compound; case; theory; remark; standard ΔG at 25 °C [kJ mol⁻¹]
aqueous conversion of [Sn(C6H4O2)(OH)3(H2O)]⁻ (octahedral, singlet, ligand bound by 2 phenolic O) to [Sn(C6H4O2)(OH)3]⁻ (trigonal bipyramidal, singlet, ligand bound by 2 phenolic O); "balanced by liquid water; ligand, in any protonation state: catecholate"; LC-ωPBE-D3(BJ)/SMD//B3LYP-D4 with no outer waters; not checked against measurements; 0.2
the aqueous conversion of [Ce(C2H6O7P2)(H2O)7]²⁺ (tricapped trigonal prismatic, singlet, ligand bound by 2 phosphoryl O, protonated at alcohol O and phosphoryl O ×2) to [Ce(C2H6O7P2)(H2O)6]²⁺ (square antiprismatic, singlet, ligand bound by 2 phosphoryl O, protonated at alcohol O and phosphoryl O ×2); "balanced by liquid water; ligand, in any protonation state: 1-hydroxyethane-1,1-diphosphonate"; PBE0-D3(BJ)/SMD//B3LYP-D4 with no outer waters; not checked against measurements; -18.6
aqueous conversion of [Ce(NO3)(H2O)8]³⁺ (tricapped trigonal prismatic, singlet, ligand bound by 1 O) to [Ce(NO3)(H2O)7]³⁺ (capped square antiprismatic, singlet, ligand bound by 2 O); "balanced by liquid water; ligand, in any protonation state: nitrate"; PBE0-D3(BJ)/SMD//B3LYP-D4 with no outer waters; not checked against measurements; -18.3
aqueous conversion of [Ce(H2PO4)2(H2O)7]²⁺ (tricapped trigonal prismatic, singlet, ligand bound by 2 phosphoryl O, protonated at phosphoryl O ×4) to [Ce(H2PO4)(H3PO4)(OH)(H2O)5]²⁺ (dodecahedral, singlet, ligand bound by 2 phosphoryl O, protonated at phosphoryl O ×5); "balanced by liquid water; ligand, in any protonation state: phosphate"; r²SCAN-D4/SMD//B3LYP-D4 with no outer waters; not checked against measurements; -2.1
aqueous conversion of [Sc(SO4)(OH)(H2O)5] (pentagonal bipyramidal, singlet, ligand bound by 1 sulfuryl O) to [Sc(SO4)(OH)(H2O)3] (octahedral, singlet, ligand bound by 2 sulfuryl O); "balanced by liquid water; ligand, in any protonation state: sulfate"; r²SCAN-D4/SMD//B3LYP-D4 with no outer waters; not checked against measurements; -7.3
aqueous conversion of [Zr(C4H5NO4)(OH)2(H2O)2] (distorted pentagonal bipyramidal, singlet, ligand bound by 1 amine N and 2 carboxyl O) to [Zr(C4H6NO4)(OH)3(H2O)2] (octahedral, singlet, ligand bound by 1 carboxyl O, protonated at amine N); "balanced by liquid water; ligand, in any protonation state: L-aspartate"; ωB97M-V/SMD//B3LYP-D4 with no outer waters; not checked against measurements; 17.9